Simulation summary

Q: What does harmonic transition-state theory on rev-vdW-DF2 give for SiHN(CH3)2* → N(CH3)2* + SiH* on Si-terminated tetragonal WSi2(112) (remark: this method missed its lab check on barriers)?
A: The log10 of the backward rate constant in s⁻¹ (300 °C, per site at unit coverages) is 11.0.

Task: estimate the ωB97M-V/SMD//B3LYP-D4 result for the aqueous cleavage of the Si-O bond of Si((CH2)3NH2)(OH)2-OSiH3 (a cluster model of a low-k film or a silane's monolayer) by HF with H3O⁺ (3 further explicit waters, etchant at 1 mol/L, its parts already together, associative path) (remark: this method missed its lab check; in ωB97M-V/SMD it lies below a neighboring minimum, so is no barrier from that side).
Answer: Gibbs energy of the second transition state relative to the separated reactants (H transfer, 25 °C) -21.2 kJ/mol

Q: What does LAK give for Heusler GaPd2Sc (at the r2SCAN equilibrium geometry) (remark: the lattice has imaginary phonons at 295 K in one or more functionals)?
A: The mean Fermi velocity is 6.78 ×10⁵ m/s.

Task: estimate the PBEsol ΔSCF on HSE06 geometries result for a Hf atom (bonded to 7 O at 1.93 to 2.26 Å; 2.7 Å from the defect's centre; 1.3 Å into the orthorhombic Hf0.5Zr0.5O2 from the interface) at interstitial H (charge +1; 4.0 Å into the orthorhombic Hf0.5Zr0.5O2 from the interface) in a stack of o-phase Hf0.5Zr0.5O2(100) on an amorphous SiO2 layer (remark: atoms' shifts narrowly missed their lab check; one small model of the interface; the alloy is an ordered stand-in; the frozen core made Hf's shifts 21% too large in test molecules).
Answer: core-level Hf 4f binding-energy shift (relative to the same atom without the defect) 0.21 eV, initial-state part of the Hf 4f shift (relative to the same atom without the defect) 0.20 eV and final-state (screening) part of the Hf 4f shift (relative to the same atom without the defect) 0.01 eV

Q: What does HISS give for Ag on Si's site in 4H-SiC (space group P63mc) (on the hexagonal site of Si, net spin 2 μB at charge +1 and 3 μB at charge 0) (remark: such values missed their lab check)?
A: The vertical emission energy if radiative (electron capture at charge +1) is 3.03 eV, the vertical photoionization energy (electron release from charge 0) is 3.49 eV, the vertical emission energy if radiative (hole capture at charge 0) is 0.19 eV and the vertical photoionization energy (hole release from charge +1) is 0.65 eV.

Task: estimate the transition-state theory on r²SCAN+rVV10 result for the reaction PH3(g) + CH3* → PH2* + CH4(g) (exchange with a surface group; the molecule's H atom bonds to the surface group's C atom, and the rest of the molecule stays on the surface) at a surface Ga atom on otherwise clean GaP(001)-2×4 with mixed dimers (a neighbouring P bears H, 2.36 nm² cell) (remark: not checked against measurements).
Answer: log10 of the rate of crossing the barrier in s⁻¹ (from the gas at 1 Torr, per free site, 400 °C) -6.8, log10 of the rate of crossing the barrier in s⁻¹ (from the gas at 1 Torr, per free site, 550 °C) -5.1, log10 of the rate of crossing the barrier in s⁻¹ (from the gas at 1 Torr, per free site, 700 °C) -4.0, log10 of the rate constant of crossing the barrier in s⁻¹ (from the adsorbed state, 400 °C) -1.5, log10 of the rate constant of crossing the barrier in s⁻¹ (from the adsorbed state, 550 °C) 0.9 and log10 of the rate constant of crossing the barrier in s⁻¹ (from the adsorbed state, 700 °C) 2.5

Q: What does ωB97M-V//ωB97X-D3(BJ) give for gas-phase fragmentation of the SiFBr2I⁻ anion to SiFBr2⁻ and atomic iodine (remark: not checked against measurements)?
A: The dissociation energy at 0 K is 1.32 eV.

Task: estimate the PBE0-D3(BJ) result for gaseous Ir(allyl)(chd) (chd: 1,3-cyclohexadiene).
Answer: shortest Ir-C distance (centre to ligand) 2.102 Å, longest Ir-C distance (centre to ligand) 2.175 Å, intrinsic atomic orbital charge on the central Ir 0.55 e and Bader charge on the central Ir 0.43 e

Q: What does HSE06 + Boltzmann transport with a constant mean free path give for HgPd5P (space group P4/mmm) (at the r2SCAN equilibrium geometry) (remark: the same calculation in r2SCAN missed its lab check; the mean Hall coefficient's sign depends on the scattering that is assumed)?
A: The ordinary weak-field Hall coefficient at 295 K (negative if electron-like) (field along a) is 2.64 ×10⁻¹⁰ m³/C, the ordinary weak-field Hall coefficient at 295 K (negative if electron-like) (field along c) is 1.03 ×10⁻¹⁰ m³/C and the ordinary weak-field Hall coefficient at 295 K (negative if electron-like) (averaged over directions) is 2.10 ×10⁻¹⁰ m³/C.

Task: estimate the r²SCAN+rVV10 result for MoO2Cl2 adsorbed on a full inhibitor layer of aniline (bound by aniline + OH* → C6H6N* + H2O; 4.3 per nm²) on OH-terminated amorphous InGaZnO4 (6.9 OH nm⁻²) (1.16 nm² of surface per supercell) (remark: one patch of a glass that a learned potential made; the slab has a lower form).
Answer: shortest distance from the molecule's O to an inhibitor's H 2.34 Å, height of the precursor's Mo above the undisturbed layer's top heavy atom 0.2 Å and net Bader charge of the adsorbed molecule -0.05 e

Task: estimate the r2SCAN meta-GGA result for an O atom (bonded to 4 In; 3.78 Å from the defect) at interstitial H (charge +1; as a hydroxyl; nearest metals In at 2.7 Å, In at 2.7 Å, In at 2.8 Å, In at 3.0 Å and In at 3.1 Å) in amorphous mixed oxide of indium, gallium and zinc in the atomic proportions 4:1:1 (remark: such values missed their lab check; a learned potential made the glass; the structure isn't a minimum in HSE06; includes a lasting rearrangement of the glass).
Answer: quadrupole coupling C_Q of ¹⁷O -1.24 MHz and field-gradient asymmetry η 0.58

Task: estimate the rev-vdW-DF2//r²SCAN+rVV10 result for tetrakis(dimethylamido)molybdenum adsorbed on Cu2O(100) with 5.6 bridging OH/nm² (model of native copper oxide) (1.43 nm² of surface per supercell) (remark: not checked against measurements).
Answer: molecular adsorption energy (negative if bound) -0.88 eV